| formula | symmetry | case | method | remark | result |
|---|---|---|---|---|---|
| WTi₃ | Cmcm | - | DFT (PBEsol) | - | DOS within ~0.2 eV of EF 1.529 states/eV per atom |
| ReZrS₄ | C2/m | 2D form, 2 layers thick | r2SCAN+rVV10 | - | mean nearest-neighbour (NN) spacing 2.414 angstrom; out-of-plane distance between the outermost atoms 9.384 angstrom; average interlayer distance d 6.026 angstrom |
| AuNi₄La₂Sb₃ | P-4m2 | Cd-on-Au substitution, 1-in-4 replacement | PET-OMAD-S (machine-learned potential) | - | substitutional energy 0.21 eV |
| ordered Mg₀.₆₂₅Zn₀.₃₇₅O | P2/m | Ca-on-Mg substitution (site 2 of 3), 1-in-10 replacement | r2SCAN meta-GGA | - | lattice parameter along the a axis 5.224 angstrom; cell parameter along the b axis 3.025 angstrom; c 10.00 angstrom; ⟨d⟩ from the doped site to its 6 NNs 2.237 angstrom; atomic volume change ΔΩ/Ω0 2.917 % |
| HgZnS2 | Pmc21 | (010) surface, 6.9 Å film | HSEsol | - | calculated Eg 2.25 eV |
| Al₂Ga₃As₃Sb₂ | Imm2 | neutral As self-interstitial, 30-atom host supercell | DFT (PBEsol) | doubtful | net magnetic moment of the simulation cell (spin only) 0.262 Bohr magnetons; largest local magnetic moment (spin contribution) 0.034 Bohr magnetons |
| RhAcH₆ | R-3m | - | r2SCAN meta-GGA | - | lattice parameter along the a axis 4.805 angstrom; c 12.14 angstrom |
| Sr₂P(10-11) surface | R-3m | 11.2-Å-thick slab | HSE06 hybrid DFT | - | E_vac − EF 2.24 eV |
| SnPdAg₂F₈(110) surface | P-1 | 3.7-Å-thick slab | vdW-DF2 | doubtful: it includes the strain energy of another functional's geometry | surface energy 0.14 J/m² |
| GaAlSc₈Y₂N₁₂ | Cm | - | PET-OMat-S+D3(BJ) (machine-learned potential) | - | mean atomic volume 11.3 Å3/atom |
| ordered Sr₀.₈Ca₀.₂O(110) surface | I4/m | 5.6-Å-thick slab | r2SCAN meta-GGA | - | calculated direct band gap 2.379 eV |
| Li5Tl2 | R-3m | Ag substituting for Tl, 1 in 8 | WC | - | DOS within ~0.4 eV of EF 0.349 states/eV per atom |